Relaxed structures from a DFT study of P on Ge's site next to P on Si's site in SiGe (F-43m); an ordered alloy

They can include metastable forms, forms that only their symmetry keeps from distorting, and reference structures, such as a clean host or a free molecule. Many lattices were held, and may come from another functional. Learned potentials proposed many of the starting structures, and made any amorphous part.

A supercell with the defect (31 Ge, 2 P and 31 Si atoms, charge +1, net moment 1 μB), relaxed in r2SCAN:
64
Lattice="-0.0001 0 -11.0936 11.0935 0 0.0001 0 -11.0935 0" pbc="T T T"
Ge 8.326 -8.318 -11.09
Ge 2.772 -2.779 -11.091
Ge 8.312 -2.765 -11.078
Si 1.42 -9.73 -9.73
Si 6.942 -9.711 -9.714
Si 4.184 -6.966 -9.73
Si 9.719 -6.923 -9.705
Si 1.376 -4.172 -9.706
Si 6.942 -4.16 -9.69
Si 4.165 -1.396 -9.714
Si 9.708 -1.395 -9.69
Ge 0.031 -8.352 -8.363
Ge 2.806 -5.578 -8.364
Ge 8.331 -11.083 -8.317
Ge 5.566 -8.329 -8.326
Ge 8.344 -5.558 -8.29
Ge 0.013 -2.796 -8.291
Ge 5.536 -2.784 -8.317
Ge 2.783 -0.018 -8.326
Si 4.172 -9.719 -6.961
P 1.431 -6.977 -7.023
Si 9.728 -9.693 -6.926
Si 6.932 -6.934 -6.933
Si 4.146 -4.181 -6.927
Si 9.724 -4.176 -6.863
Si 1.388 -1.385 -6.933
Si 6.933 -1.386 -6.941
Ge 2.784 -8.331 -5.576
Ge 8.349 -8.285 -5.553
Ge 2.739 -2.802 -5.553
Ge 5.551 -5.546 -5.546
Ge 8.311 -2.764 -5.522
Ge -0.001 -0.004 -5.546
Ge 5.55 -0.002 -5.539
P 11.022 -5.475 -5.43
Si 1.372 -9.695 -4.176
Si 6.949 -9.69 -4.165
Si 4.148 -6.919 -4.177
Si 6.916 -4.15 -4.153
Si 4.143 -1.402 -4.165
Si 9.697 -1.37 -4.153
Si 9.707 -6.86 -4.145
Si 1.314 -4.16 -4.146
Ge 2.773 -11.09 -2.786
Ge 8.315 -11.082 -2.766
Ge 0.006 -8.296 -2.785
Ge 5.543 -8.32 -2.786
Ge 2.75 -5.553 -2.785
Ge 8.302 -5.517 -2.756
Ge 5.536 -2.767 -2.766
Ge 11.064 -2.756 -2.756
Si 4.168 -9.715 -1.403
Si 9.707 -9.694 -1.393
Si 1.389 -6.935 -1.382
Si 6.93 -6.931 -1.391
Si 4.148 -4.16 -1.394
Si 9.693 -4.147 -1.372
Si 1.384 -1.383 -1.391
Si 6.931 -1.384 -1.386
Ge 2.787 -8.333 -0.019
Ge 5.554 -5.548 0
Ge 11.091 -5.544 -0.008
Ge 0.002 -0.007 0
Ge 5.549 -0.002 -0.001

A supercell with the defect (31 Ge, 2 P and 31 Si atoms, charge +1, net moment 1 μB), relaxed in HSE06:
64
Lattice="-0.0001 0 -11.0936 11.0935 0 0.0001 0 -11.0935 0" pbc="T T T"
Ge 8.326 -8.319 -11.09
Ge 2.773 -2.779 -11.09
Ge 8.313 -2.766 -11.078
Si 1.419 -9.729 -9.73
Si 6.941 -9.711 -9.714
Si 4.183 -6.966 -9.73
Si 9.718 -6.922 -9.705
Si 1.376 -4.171 -9.706
Si 6.943 -4.16 -9.69
Si 4.164 -1.394 -9.714
Si 9.707 -1.396 -9.691
Ge 0.031 -8.35 -8.362
Ge 2.804 -5.577 -8.363
Ge 8.331 -11.084 -8.316
Ge 5.565 -8.329 -8.324
Ge 8.344 -5.558 -8.289
Ge 0.012 -2.797 -8.29
Ge 5.538 -2.784 -8.316
Ge 2.782 -0.018 -8.324
Si 4.17 -9.716 -6.959
P 1.425 -6.97 -7.019
Si 9.727 -9.692 -6.927
Si 6.932 -6.933 -6.933
Si 4.146 -4.18 -6.927
Si 9.727 -4.18 -6.86
Si 1.387 -1.385 -6.933
Si 6.934 -1.387 -6.94
Ge 2.78 -8.327 -5.577
Ge 8.349 -8.287 -5.552
Ge 2.74 -2.802 -5.552
Ge 5.551 -5.546 -5.546
Ge 8.314 -2.767 -5.522
Ge -0.001 -0.004 -5.546
Ge 5.549 -0.002 -5.54
P 11.03 -5.484 -5.437
Si 1.371 -9.693 -4.177
Si 6.948 -9.69 -4.165
Si 4.147 -6.918 -4.177
Si 6.917 -4.15 -4.154
Si 4.143 -1.401 -4.165
Si 9.697 -1.37 -4.154
Si 9.709 -6.86 -4.149
Si 1.314 -4.163 -4.149
Ge 2.773 -11.089 -2.786
Ge 8.315 -11.083 -2.766
Ge 0.006 -8.297 -2.784
Ge 5.543 -8.32 -2.786
Ge 2.75 -5.553 -2.784
Ge 8.305 -5.518 -2.758
Ge 5.537 -2.768 -2.766
Ge 11.064 -2.758 -2.759
Si 4.168 -9.714 -1.402
Si 9.706 -9.695 -1.393
Si 1.388 -6.935 -1.381
Si 6.93 -6.931 -1.392
Si 4.148 -4.159 -1.393
Si 9.694 -4.147 -1.373
Si 1.384 -1.383 -1.392
Si 6.931 -1.384 -1.385
Ge 2.786 -8.333 -0.017
Ge 5.555 -5.548 0
Ge 11.091 -5.544 -0.007
Ge 0.002 -0.008 0
Ge 5.549 -0.002 -0.001

A supercell with the defect (31 Ge, 2 P and 31 Si atoms, charge +1, net moment 1 μB), relaxed in PBEsol:
64
Lattice="-0.0001 0 -11.0936 11.0935 0 0.0001 0 -11.0935 0" pbc="T T T"
Ge 8.322 -8.319 -11.092
Ge 5.554 -5.551 -11.09
Ge 8.313 -2.766 -11.081
Ge 0.004 -0.007 -11.09
Si 1.418 -9.725 -9.723
Si 6.939 -9.709 -9.713
Si 4.179 -6.965 -9.724
Si 9.713 -6.923 -9.709
Si 1.376 -4.166 -9.709
Si 6.941 -4.159 -9.692
Si 4.163 -1.393 -9.714
Si 9.706 -1.394 -9.692
Ge 0.022 -8.348 -8.36
Ge 2.803 -5.567 -8.361
Ge 8.329 -11.082 -8.319
Ge 5.564 -8.327 -8.322
Ge 8.341 -5.558 -8.293
Ge 0.012 -2.794 -8.293
Ge 5.536 -2.782 -8.319
Ge 2.781 -0.017 -8.322
Si 4.161 -9.708 -6.959
P 1.389 -6.934 -7
Si 9.725 -9.696 -6.928
Si 6.933 -6.934 -6.932
Si 4.15 -4.177 -6.928
Si 9.734 -4.187 -6.868
Si 1.387 -1.386 -6.932
Si 6.933 -1.386 -6.943
Ge 2.767 -8.314 -5.572
Ge 8.349 -8.29 -5.552
Ge 2.743 -2.802 -5.552
Ge 5.552 -5.546 -5.546
P 11.06 -5.515 -5.458
Ge 8.319 -2.772 -5.522
Ge 0 -0.005 -5.546
Ge 5.546 0.001 -5.536
Si 1.371 -9.696 -4.174
Si 6.949 -9.691 -4.162
Si 4.149 -6.919 -4.174
Si 6.918 -4.152 -4.155
Si 4.145 -1.403 -4.162
Si 9.699 -1.372 -4.155
Si 9.715 -6.871 -4.149
Si 1.323 -4.169 -4.15
Ge 2.775 -11.09 -2.785
Ge 8.317 -11.085 -2.766
Ge 0.007 -8.303 -2.779
Ge 5.544 -8.322 -2.785
Ge 2.756 -5.554 -2.779
Ge 8.311 -5.519 -2.765
Ge 5.539 -2.769 -2.766
Ge 11.065 -2.764 -2.765
Si 4.168 -9.715 -1.4
Si 9.705 -9.698 -1.39
Si 1.389 -6.936 -1.379
Si 6.93 -6.928 -1.397
Si 4.151 -4.158 -1.391
Si 9.696 -4.149 -1.375
Si 1.382 -1.384 -1.397
Si 6.931 -1.384 -1.386
Ge 2.786 -8.332 -0.014
Ge 11.091 -5.544 -0.008
Ge 2.773 -2.775 0.001
Ge 5.549 -0.001 0

A supercell with the defect (31 Ge, 2 P and 31 Si atoms, charge +1, net moment 1 μB), relaxed in RPBE:
64
Lattice="-0.0001 0 -11.0936 11.0935 0 0.0001 0 -11.0935 0" pbc="T T T"
Ge 8.323 -8.318 -11.092
Ge 5.555 -5.549 -11.092
Ge 2.772 -2.776 -11.092
Ge 8.313 -2.766 -11.08
Ge 0.003 -0.008 -11.092
Si 1.419 -9.728 -9.726
Si 6.94 -9.711 -9.713
Si 4.181 -6.966 -9.727
Si 9.715 -6.923 -9.708
Si 1.376 -4.168 -9.708
Si 6.942 -4.16 -9.69
Si 4.164 -1.394 -9.713
Si 9.707 -1.395 -9.69
Ge 0.023 -8.351 -8.363
Ge 2.805 -5.569 -8.364
Ge 8.33 -11.083 -8.317
Ge 5.564 -8.328 -8.323
Ge 8.343 -5.558 -8.292
Ge 0.012 -2.796 -8.292
Ge 5.537 -2.782 -8.318
Ge 2.782 -0.017 -8.323
Si 4.164 -9.711 -6.958
P 1.396 -6.942 -7.003
Si 9.725 -9.696 -6.927
Si 6.933 -6.934 -6.932
Si 4.149 -4.178 -6.928
Si 9.734 -4.187 -6.862
Si 1.388 -1.386 -6.932
Si 6.934 -1.387 -6.941
Ge 2.772 -8.319 -5.573
Ge 8.35 -8.288 -5.552
Ge 2.741 -2.803 -5.552
Ge 5.551 -5.546 -5.546
Ge 8.317 -2.77 -5.523
Ge 0 -0.005 -5.546
Ge 5.547 0 -5.538
P 11.047 -5.501 -5.449
Si 1.372 -9.695 -4.174
Si 6.949 -9.69 -4.164
Si 4.149 -6.919 -4.174
Si 9.715 -6.864 -4.15
Si 1.317 -4.169 -4.151
Si 6.918 -4.152 -4.155
Si 4.143 -1.403 -4.164
Si 9.698 -1.371 -4.155
Ge 2.774 -11.09 -2.785
Ge 8.316 -11.084 -2.766
Ge 0.006 -8.3 -2.782
Ge 5.543 -8.321 -2.785
Ge 2.753 -5.553 -2.782
Ge 8.308 -5.518 -2.762
Ge 5.538 -2.768 -2.767
Ge 11.065 -2.762 -2.762
Si 4.169 -9.715 -1.401
Si 9.706 -9.696 -1.391
Si 1.389 -6.936 -1.38
Si 6.931 -6.93 -1.395
Si 4.15 -4.159 -1.392
Si 9.695 -4.148 -1.373
Si 1.383 -1.384 -1.395
Si 6.931 -1.384 -1.386
Ge 2.786 -8.332 -0.016
Ge 11.091 -5.544 -0.008
Ge 5.549 -0.002 -0.001
